lithium niobate-type MgTiO3, titanium-site aluminum (Al_Ti), growth conditions giving the lowest defect formation energy | r2SCAN with HSE06 band edges (remark: further charges may be stable) | defect formation energy at mid-gap 0.67 eV
Zn2OS (space group I-42d) | r2SCAN with HSE06 band edges | p-type pinning level above the valence band edge 0.34 eV | n-type Fermi-level limit below the conduction band edge -0.87 eV
Nb5Se2 (space group I4/mmm) | r2SCAN+rVV10 | minimum Nb–Se interatomic distance 2.65 Å | minimum Nb–Nb interatomic distance 2.87 Å
LN-type ZnTiO3, titanium antisite on the zinc site (Ti_Zn) | r2SCAN with HSE06 band edges (remark: further charges may be stable) | free-to-bound emission linewidth at room temperature (hole capture in charge state +1) 0.52 eV
Si2N2O (space group Cmc21), fluorine–vacancy complex (F_O–V_N) | HSE06 hybrid DFT (remark: F_O–v_N can rearrange into a lower defect; at or just beyond a band edge in HSE06) | (-2/-3) CTL above the VBM 6.84 eV | (-2/-3) CTL below the CBM -0.24 eV
anatase TiO2 (space group I41/amd), Mg on Ti's site next to interstitial H | HSE06 hybrid DFT (remark: the host may rearrange around Mg_Ti–H_i(+2); the host may rearrange around Mg_Ti–H_i(+1)) | (+2/+1) CTL above the VBM 0.74 eV | (+2/+1) CTL below the CBM 2.90 eV
Ca2Mg2GeSi (space group P4mm), Ge vacancy, in the growth that favours it most | r2SCAN with HSE06 band edges (remark: further charges may be stable) | energy of formation for net charge +2 with the electron chemical potential at the VBM 0.81 eV | energy of formation for net charge +1 with the electron chemical potential at the VBM 1.27 eV | energy of formation for net charge 0 with the electron chemical potential at the VBM 1.75 eV
α-quartz SiO2 (space group P3221), magnesium–fluorine complex (Mg_Si–F_i) | HSE06 hybrid DFT (remark: Mg_Si–F_i(+2) can rearrange into a lower defect; the host may rearrange around Mg_Si–F_i(+2); Mg_Si–F_i can rearrange into a lower defect; shallow levels aren't counted) | maximum stable charge 2 e
CuGaTeSe (space group Cc), gallium antisite on the copper site (Ga_Cu), growth conditions giving the lowest defect formation energy | r2SCAN+rVV10 with HSE06 band edges (remark: further charges may be stable) | energy of formation for net charge +2 with the electron chemical potential at the VBM 0.03 eV | energy of formation for net charge 0 with the electron chemical potential at the VBM 1.72 eV
ScZrMo4 (space group F-43m), isolated In impurity | r2SCAN meta-GGA (remark: it replaces Mo) | solution enthalpy at the solid solubility limit 1.89 eV | volume difference relative to the pure host 6.1 Å³ per solute atom
juangodoyite Na2Cu(CO3)2, (102) surface, NaO termination above O, from the bulk band edges | r2SCAN meta-GGA | ionization potential 6.02 eV
Y6MoO12 (space group R-3), molybdenum antisite on the yttrium site (Mo_Y) | r2SCAN with HSE06 band edges (remark: further charges may be stable) | number of singly occupied orbitals in the +3 charge state 0.00 | number of singly occupied orbitals in the +2 charge state 1
scheelite-type ThGeO4, (110) surface, 2 O termination above ThGe, from the bulk band edges | HSE06 hybrid DFT | EA 1.90 eV
Cu2BeSnSe4 (space group I-4), Se vacancy, in the growth that favours it most | r2SCAN with HSE06 band edges (remark: further charges may be stable) | defect formation energy at mid-gap 1.28 eV
LuYO3 (space group C2), (11-1) surface, Lu2YO3 termination above LuO3, from the bulk band edges | r2SCAN meta-GGA | EA 0.71 eV
AgAlSeS (space group Cc), sulfur-site fluorine (F_S) | HSE06 hybrid DFT | (+1/-1) CTL above the VBM 2.01 eV | (+1/-1) CTL below the CBM 0.67 eV
α-Al2O3 (space group R-3c), calcium–nitrogen complex (Ca_Al–N_O) | HSE06 hybrid DFT | association energy (E_F at midgap, energy cost of separating the pair) -0.96 eV | association energy (E_F at the CBM, energy cost of separating the pair) -1.08 eV | association energy (neutral defects, energy cost of separating the pair) 1.45 eV
defect chalcopyrite ZnGa2S4, gallium interstitial (Ga_i) | r2SCAN with HSE06 band edges | (+3/+1) CTL above the VBM 2.02 eV | (+3/+1) CTL below the CBM 1.53 eV | (+1/0) CTL above the VBM 3.08 eV | (+1/0) CTL below the CBM 0.46 eV | (0/-1) CTL above the VBM 3.24 eV | (0/-1) CTL below the CBM 0.30 eV
CdZn2Se3 (space group Cc), (101) surface, ending in Se over CdZn2Se, from the bulk band edges | r2SCAN+rVV10 | ionization potential 5.88 eV
GdVxFe1−xO3 (x = 0.5) (space group Pnma), chemically disordered alloy | r2SCAN+U | average nearest-neighbor distance d(V–O) 2.01 Å | average nearest-neighbor distance d(Fe–O) 2.02 Å
Mg2GaPN4 (space group Pmn21), Li on Mg's site | r2SCAN with HSE06 band edges (remark: further charges may be stable) | zero-phonon line (ZPL) for electron capture at q = 0 3.05 eV | lattice reorganization energy λ (e⁻ capture, initial q = 0) 0.62 eV | avg. phonon energy (e⁻ capture at q = 0) 81 meV | Huang–Rhys factor (lower bound) for electron capture in the 0 charge state 7.6 | classical nonradiative multiphonon (NMP) barrier for electron capture in charge state 0 2.39 eV | luminescence peak if a centre of charge 0 captures an electron radiatively 2.43 eV
Bi25GaO39 (space group P1), self-localized hole | r2SCAN meta-GGA | self-trapping energy 0.43 eV | level energy relative to the VBM (E − E_VBM) 1.18 eV | energy cost of the lattice distortion 0.75 eV
zincospiroffite (Zn2Te3O8), tellurium interstitial (Te_i), growth conditions giving the lowest defect formation energy | r2SCAN with HSE06 band edges (remark: further charges may be stable) | energy of formation for net charge +4 with the electron chemical potential at the VBM -4.33 eV | energy of formation for net charge +3 with the electron chemical potential at the VBM -2.15 eV | energy of formation for net charge +2 with the electron chemical potential at the VBM -1.04 eV | energy of formation for net charge +1 with the electron chemical potential at the VBM 1.24 eV | energy of formation for net charge 0 with the electron chemical potential at the VBM 3.42 eV | energy of formation for net charge -1 with the electron chemical potential at the VBM 6.52 eV
LiNO3·3H2O (space group Cmcm), (110) surface, half a layer of Li termination above 2 O, from the bulk band edges | r2SCAN+rVV10 | ionization potential 7.47 eV
Pt5CdAs (space group P4/mmm) | r2SCAN meta-GGA | total DOS at the Fermi energy calculated with SOC 0.43 per eV per atom
MnFe3O5 (space group Cmcm), (132) surface, O (out of FeO) termination above Fe (out of FeO) and O, from the bulk band edges | r2SCAN+U | ionization potential 4.55 eV
CaAgPO4 (space group Cmcm), (001) surface, ending in half a plane of Ca over O | r2SCAN meta-GGA | calculated E_g(surface) 2.26 eV
cubic Y2O3 (space group Ia-3), vacancy–vacancy complex (V_O–V_Y) | HSE06 hybrid DFT (remark: the host may rearrange around v_O–v_Y(+2)) | metastable (+2/+1) CTL above the VBM 1.60 eV | metastable (+2/+1) CTL below the CBM 4.06 eV
BaSi4O9 (space group P321), Ba and Si on each other's sites, charge: 0 | r2SCAN meta-GGA (remark: ends as another defect, in which an exchanged atom lies far from the site that it was given) | energy required to interchange two atoms on nearby lattice sites 7.14 eV
Ag2HgSiS4 (space group I-42m), sulfur antisite on the silicon site (S_Si) | r2SCAN with HSE06 band edges | number of singly occupied orbitals in the +2 charge state 0.00 | number of singly occupied orbitals in the +1 charge state 1 | number of singly occupied orbitals in the 0 charge state 0.00 | number of singly occupied orbitals in the -1 charge state 1 | number of singly occupied orbitals in the -2 charge state 0.00
Hf3Zn3N (space group Fd-3m), (110) surface, ending in Zn over 2 Hf | r2SCAN meta-GGA | WF 3.77 eV
Ag8In (space group I4/mmm), (301) surface, Ag8In termination above Ag8In | r2SCAN meta-GGA | surface relaxation Δz of the outer Ag atoms (relative to the slab center, outward positive) -0.05 Å | surface relaxation Δz of the outer In atoms (relative to the slab center, outward positive) 0.21 Å